- unsupported 6-cation-layer HfO₂ (001) slab cleaved from the tetragonal P42/nmc phase, indexing cell 3.6 Å × 3.6 Å × 5.2 Å, NH₃ uptake of 2 per 25 Å² per side: one-shot HSE06 on r2SCAN+rVV10 orbitals and geometries (remark: not checked against measurements; it may have no barrier to the lower form; sensitive to the arrangement of H; only metastable; the k-mesh can miss a band edge) ionization energy averaged over both surfaces 5.08 eV
- freestanding (111)-oriented Hf₀.₅Zr₀.₅O₂ thin film 3 cation layers thick, cut from the ferroelectric orthorhombic Pca2_1 phase, polar axis: c, ordering: alternate Hf/Zr planes, supercell: 1×2, O²⁻ transferred from negative to positive face: 1 per 91 Å²: r2SCAN+rVV10 (remark: the same calculation in HSE06 missed its lab check; the k-mesh can miss a band edge) bulk-referenced ionization potential of the positively polarized surface 7.32 eV, bulk-referenced IP on the negative side of the polarization 7.16 eV
- m-ZrO₂ (111) slab in vacuum (P21/c, 5 cation layers), HCl coverage of 3 per 49 Å² on each side: r2SCAN+rVV10 (remark: the same calculation in HSE06 missed its lab check; sensitive to the arrangement of H; the k-mesh can miss a band edge) ionisation potential from the bulk valence band maximum averaged over the two faces 8.34 eV